DFT results

Cd1 Co1 Mn1 Si1 (#99), ε_biax = +1.2% in the (100) plane
functional: PET-OMat-S (machine-learned potential)
energy difference ΔE with respect to the unstrained lattice: 2.693 meV atom⁻¹
average in-plane stress (tensile positive): 2.610 GPa

rhodochrosite (MnCO₃), under uniaxial strain of -1% in the [0001] direction
functional: MACE-MPA-0 (machine-learned potential)
energy difference ΔE with respect to the unstrained lattice: 0.353 meV atom⁻¹
tension-positive uniaxial stress: -1.029 GPa

C2 Cd1 Hf3 (#194), ε_biax = +0.8% in the (112̄0) plane
functional: PET-OMAD-S (machine-learned potential)
energy difference ΔE with respect to the unstrained lattice: 1.682 meV atom⁻¹
average in-plane stress (tensile positive): 2.090 GPa

8H-SiC, sheared by +3.6% between the [112̄0] and [11̄00] axes
functional: PET-OMAD-S+D3(BJ) (machine-learned potential)
energy difference ΔE with respect to the unstrained lattice: 7.270 meV atom⁻¹
shear stress component: 6.381 GPa

SrPd2AsP3 (Imm2), +0.8% biaxial strain in the (010) plane
functional: PET-OMat-S (machine-learned potential)
energy difference ΔE with respect to the unstrained lattice: 1.092 meV atom⁻¹
average in-plane stress (tensile positive): 1.043 GPa

M-Nb2O5 (I4/mmm), -2% uniaxial strain along [110]
functional: r2SCAN
energy difference ΔE with respect to the unstrained lattice: 5.380 meV atom⁻¹
tension-positive uniaxial stress: -6.160 GPa

Al2 Ga1 In1 Sb4 (#16), sheared by +1.12% between the [010] and [100] axes
functional: PET-MAD-S 1.6 (machine-learned potential)
energy difference ΔE with respect to the unstrained lattice: 0.199 meV atom⁻¹
shear stress component: 0.248 GPa

Cu4 Nb1 Pt1 (#216), ε_biax = +3.6% in the (001) plane
functional: r2SCAN
remark: doubtful
energy difference ΔE with respect to the unstrained lattice: 31.50 meV atom⁻¹